Calculated properties

When YCo2Al2 (I4/mmm) is calculated with r2SCAN, the heat of formation is -0.33 eV/atom.